Simulation summary

| formula | space group | case | functional | remark | result |
|---|---|---|---|---|---|
| PdNi7Ge4Si4 | Pm | +2.25% biaxial strain in the (001) plane, other dimensions held | DFT-PBE | - | mean density of states in a window of roughly ±0.4 eV centred on E_F 0.347 states/eV per atom; E(ε) − E(0) 12.31 meV per atom; average in-plane stress (tensile positive) 6.130 GPa |
| ordered Ta0.5Nb0.5O2 | Pmn21 | - | DFT-PBE | - | mean density of states in a window of roughly ±0.4 eV centred on E_F 0.410 states/eV per atom |
| CrTiNbN3 | P-3m1 | P-3m1 atomic arrangement with 0% mixed pairs | WC | - | mean density of states in a window of roughly ±0.4 eV centred on E_F 0.459 states/eV per atom; spin polarization around the Fermi energy 0.41 %; maximum spin magnetic moment on a single atom 2.030 μ_B |
| ReNiP | Pnma | - | DFT-r2SCAN | - | mean density of states in a window of roughly ±0.4 eV centred on E_F 0.538 states/eV per atom |
| Co3In2Te2 | R-3m | no spin | BLYP | - | mean density of states in a window of roughly ±0.4 eV centred on E_F 1.024 states/eV per atom |
| Pt3NiSi4 | Cmc21 | -2% equibiaxial strain in (001) | DFT-PBE | - | mean density of states in a window of roughly ±0.4 eV centred on E_F 0.257 states/eV per atom |
| InCuO | C2/m | - | DFT (LDA) | - | mean density of states in a window of roughly ±0.4 eV centred on E_F 0.228 states/eV per atom |
| ordered Co2Ge0.75Si0.25 | Pmm2 | lattice fixed to that of Pd8Ge3Si | DFT-PBEsol | - | mean density of states in a window of roughly ±0.4 eV centred on E_F 1.454 states/eV per atom; spin polarization around the Fermi energy -57.97 %; maximum spin magnetic moment on a single atom 1.415 μ_B |
| Mn2ZnS3 | C2/c | - | DFT-r2SCAN | not the ground state | mean density of states in a window of roughly ±0.4 eV centred on E_F 0.166 states/eV per atom; spin polarization around the Fermi energy 12.11 %; maximum spin magnetic moment on a single atom 4.288 μ_B |
| Ta3CN2 | C2/m | +1% strain along [100], no Poisson relaxation | DFT-PBEsol | - | mean density of states in a window of roughly ±0.4 eV centred on E_F 0.371 states/eV per atom; E(ε) − E(0) 1.538 meV per atom; longitudinal stress in uniaxial tension (+) or compression (−) 4.867 GPa |
| V3O4 | Fd-3m | +2.4% biaxial strain in the (001) plane | DFT (LDA) | - | mean density of states in a window of roughly ±0.4 eV centred on E_F 1.019 states/eV per atom; spin polarization around the Fermi energy 31.61 %; maximum spin magnetic moment on a single atom 1.472 μ_B |
| TaMo3S8 | Pmm2 | -2.4% strain along [001], no Poisson relaxation | GFN1-xTB (tight binding) | doubtful: it relaxed to a cell whose proportions differ from the given one's by over 8% | mean density of states in a window of roughly ±0.4 eV centred on E_F 0.294 states/eV per atom; E(ε) − E(0) 5.143 meV per atom; longitudinal stress in uniaxial tension (+) or compression (−) -4.052 GPa |
| Co3Ni4Ge4 | P3m1 | +1% biaxial strain in the (11-20) plane | AM05 | - | mean density of states in a window of roughly ±0.4 eV centred on E_F 0.847 states/eV per atom |
| Fe2PtPd | P4/mmm | treated as non-magnetic | DFT-PBEsol | - | mean density of states in a window of roughly ±0.4 eV centred on E_F 2.085 states/eV per atom; total energy with respect to the ferromagnetically initialised solution 628.2 meV per Fe atom |
| NbW2MoS8 | Imm2 | -4.5% uniaxial strain along [001] | DFT-PBE | doubtful: the average over energy may be far from the value at the Fermi level itself, and can even change the other way | mean density of states in a window of roughly ±0.4 eV centred on E_F 0.252 states/eV per atom |
| TaSi5C6 | P3m1 | - | GFN1-xTB (tight binding) | - | mean density of states in a window of roughly ±0.4 eV centred on E_F 0.241 states/eV per atom |